compound	symmetry	theory	DOS within ~0.4 eV of E_F [states/eV per atom]
Ba3AlSn2O9	P-3m1	HSE06	0.513